We ran r²SCAN+rVV10 on NH4FeS2 (C2/c) and found that its calculated E_gap is 1.26 eV.
When Fr2NiCl4 (Cmcm) is calculated with r²SCAN+U, the magnetic moment is 0.00 μ_B/atom.
We ran r²SCAN on lanthanum copper oxide (P6/mmm) and found that its calculated E_gap is 0.00 eV.
When Na3AuO (Pm-3m) is calculated with r²SCAN, the density ρ is 5.01 g/cm³, the energy relative to competing phases is 31 meV atom⁻¹ and the cohesion energy is 2.82 eV per atom.
When antifluorite magnesium methanide (spin polarization neglected) is calculated with r²SCAN, the density ρ is 2.53 g/cm³ and the cohesion energy is 3.52 eV per atom. As measured, Mg2C (cubic, Fm-3m) has a density of 2.503 g/cm³.
We ran GGA-PBE on BaZnCrO4 (P63) and found that its calculated E_gap is 0.96 eV.
When LuRh3C (Pm-3m) is calculated with r²SCAN, the bulk modulus K is 224 GPa.
We ran r²SCAN on Ba2LaSc2NbO9 (P-3m1) and found that its average volume per atom is 13.8 Å3/atom.
We ran GGA-PBE on dicesium oxide (P2_1/c) and found that its magnetic moment is 0.00 μ_B/atom.
When Ba2RhTaSe6 (P-3m1) is calculated with HSE06, the calculated E_gap is 0.97 eV.
We ran r²SCAN+U on LaGdCoAlO6 (Pc) and found that its E_f is -3.10 eV per atom.
We ran GGA-PBEsol on Cs2SrF4 (Cmcm) and found that its E_f is -3.19 eV per atom.